Simulation summary

Calculations on C₂SiSnTi₄ (P6̄m2, #187) with GGA-PBEsol yield a volume of 13.6 Å³/atom.

Calculations on Rh₃YZr₂ (P4/mmm, #123) with HSE yield a calculated band gap of 0.00 eV.

Calculations on CdMg₂Se₆Zn₃ (P3m1, #156) with r2SCAN+D4 (remark: doubtful: it includes the strain energy of another functional's geometry) yield a formation energy of -1.01 eV/atom.

Calculations on LiSScSe (Cc, #9) with HSE06+BSE yield a binding energy of the lowest direct exciton of 0.755 eV, an energy of the lowest bright exciton of 2.882 eV and a refractive index at 589 nm with excitons of 2.496.

With GGA-PBEsol, we obtain for BeHg₃Se₂Te₂ (Pmm2, #25) (remark: without LO-TO splitting) a highest zone-center phonon of 449 cm-1.

With r2SCAN+D3(BJ), we obtain for KLaO₆Sn₂ (Imm2, #44) a hole mass (harmonic mean over directions) of 1.635 m_e.

Calculations on Cu₃PSe₄ (I4̄2m, #121) with HSE (remark: doubtful) yield an electron effective mass of 0.15 m_e.

Calculations on Al₂As₃In₄P₃ (P3m1, #156) (at a pressure of 4 GPa) with PET-OMat-S (machine-learned potential) (remark: without LO-TO splitting) yield a highest zone-center phonon of 452 cm-1.